Simulation summary

Calculations on Ti12NiAl3 (P4/mmm) with r²SCAN yield an avg. Bader vol. (Ti) of 14.3 Å³, an avg. Bader vol. (Ni) of 21.7 Å³ and an avg. Bader vol. (Al) of 22.3 Å³. With r²SCAN, we obtain for Sc3Ga3Si (Imm2) an avg. Bader vol. (Sc) of 12.5 Å³, an avg. Bader vol. (Ga) of 24.1 Å³ and an avg. Bader vol. (Si) of 22.6 Å³. Calculations on C4N4S4Cl2 (Pbca) with r²SCAN+rVV10 yield an avg. Bader vol. (C) of 7.6 Å³, an avg. Bader vol. (N) of 14.7 Å³, an avg. Bader vol. (S) of 22.9 Å³ and an avg. Bader vol. (Cl) of 27.6 Å³. With r²SCAN, we obtain for WNi2Rh (I-4m2) an avg. Bader vol. (W) of 13.4 Å³, an avg. Bader vol. (Ni) of 10.9 Å³ and an avg. Bader vol. (Rh) of 14.8 Å³.